Simulation summary

| Formula | Space group | System | Method | Remark | Isotropic ¹¹B hyperfine coupling constant [MHz] | A$_{dip}$(¹¹B) (A∥ = A$_{iso}$ + 2A_dip) [MHz] |
|---|---|---|---|---|---|---|
| BN | F-43m | C on B's site next to a vacancy of N, charge +1, spin 1/2, about C3v symmetry, nucleus: B with 3 N at 1.52 to 1.54 Å, 2.75 Å from the atom with the most spin, mean of 3 alike | r2SCAN on HSE06 geometries | in a test radical the isotropic part was over 25% off the all-electron value | 40.8 | 5.36 |